Computed values

Task: estimate the ωB97M-V/SMD//B3LYP-D4 with no outer waters result for the [Ru(NH<sub>3</sub>)<sub>2</sub>(H<sub>2</sub>O)<sub>4</sub>]2+ cation in aqueous media (singlet state, octahedral geometry).
Answer: lowest Wiberg bond order from Ru to ammonia 0.43, highest Wiberg bond order from Ru to ammonia 0.44, minimum Ru–water Wiberg bond order 0.24 and maximum Ru–OH₂ Wiberg bond index 0.29